Calculated properties

- Mg3TiNi4 (P4/mmm), (1 1 0) surface plane, d_slab = 6.3 Å: HISS near-Fermi-level density of states (DOS, window half-width ≈ 0.2 eV) 0.418 states/eV per atom
- Pd, Zr_Pd, site fraction 1/27: MS-PBEl near-Fermi-level density of states (DOS, window half-width ≈ 0.4 eV) 1.402 states/eV per atom
- Hf2TaRu (P4/mmm): PET-MAD-S 1.6 (machine-learned potential) bulk modulus B_0 149 GPa
- Mo2Al (P-3m1), (10-11) surface plane, d_slab = 6.6 Å: r²SCAN surface energy σ 2.54 J m⁻²